Computed values

SiC3 in R3m, +1.5% biaxial strain in the (0001) plane
functional: DFT (PBE)
theoretical electronic band gap: 1.6 eV

monoclinic Na₂H₈AsPO₁₀ in Pm, P = 6 GPa
functional: r2SCAN meta-GGA
theoretical electronic band gap: 5.4 eV